With r²SCAN+rVV10, we obtain for the band of the Mo-N stretch of NH bonded to Mo and Si (mixed with the Si-N stretch of NH bonded to Mo and Si; one mode per cell) at the reacting site after the step N-H* + MoO2Cl2 → N-MoO2Cl* + HCl on Si(100)-(2×1), with one NH2 and one H on each dimer, and every NH2 on the same side of the row (1.2 nm² cell) (remark: the product may have lower forms) a harmonic wavenumber of 847 cm-1.